crystal; system; method; remark; initial-state O 1s core-level shift (CLS) from the mean O binding energy in the defect-free film [eV]; initial-state contribution to the O 1s binding energy shift, referenced to the same atom with no defect present [eV]
am-Ga2O3; "O atom (bonded to 3 Ga; 3.56 Å from the defect) at an O vacancy holding two H (charge +2; as one H on metal and a hydroxyl; the missing O was bonded to 3 Ga; nearest metals Ga at 1.7 Å, Ga at 2.1 Å, Ga at 2.9 Å, Ga at 3.3 Å and Ga at 3.4 Å)"; r²SCAN; "not checked against measurements; a learned potential made the glass; without the cell's charged background, about 0.2 eV higher per unit of positive charge; with the core hole its sign may differ"; -0.47; 0.26